Simulation summary

When Ag3Hg2In3Te8 (P-4) is calculated with r2SCAN+rVV10, the Ag–Te nearest-neighbor distance is 2.77 Å, the In–Te nearest-neighbor distance is 2.80 Å and the Hg–Te nearest-neighbor distance is 2.82 Å. When SrZrF₆ (#67) is calculated with r2SCAN, the Zr–F nearest-neighbor distance is 2.03 Å and the Sr–F nearest-neighbor distance is 2.48 Å. We ran r2SCAN+U+rVV10 on Fr₃V₂Br₉ (#194) and found that its V–Br nearest-neighbor distance is 2.47 Å and its Fr–Br nearest-neighbor distance is 3.79 Å. When LaYO₃ (#74) is calculated with r2SCAN, the Y–O nearest-neighbor distance is 2.23 Å and the La–O nearest-neighbor distance is 2.32 Å. We ran r2SCAN on Ca₂Cu₃O₅ (#71) and found that its Cu–O nearest-neighbor distance is 1.91 Å and its Ca–O nearest-neighbor distance is 2.48 Å. We ran r2SCAN+rVV10 on Ba₃Ag₂Zn₂P₄ (#164) and found that its Zn–P nearest-neighbor distance is 2.45 Å, its Ag–P nearest-neighbor distance is 2.51 Å and its Ba–P nearest-neighbor distance is 3.24 Å. When Ba₂VN₃ (#64) is calculated with r2SCAN, the V–N nearest-neighbor distance is 1.76 Å and the Ba–N nearest-neighbor distance is 2.80 Å. When pyrochlore Er₂Ti₂O₇ is calculated with r2SCAN, the Ti–O nearest-neighbor distance is 1.95 Å and the Er–O nearest-neighbor distance is 2.17 Å. When AuGaO₂ (#194) is calculated with r2SCAN, the Ga–O nearest-neighbor distance is 2.00 Å and the Au–O nearest-neighbor distance is 2.09 Å. We ran r2SCAN on Gd₂Si₂O₇ (#12) and found that its Si–O nearest-neighbor distance is 1.62 Å and its Gd–O nearest-neighbor distance is 2.29 Å. When BiCuOSe (#129) is calculated with r2SCAN, the Bi–O nearest-neighbor distance is 2.33 Å and the Cu–Se nearest-neighbor distance is 2.50 Å. We ran r2SCAN+rVV10 on Ba₂Sr₂As₂O (#139) and found that its Sr–O nearest-neighbor distance is 2.45 Å, its Ba–O nearest-neighbor distance is 2.93 Å and its Sr–As nearest-neighbor distance is 3.32 Å.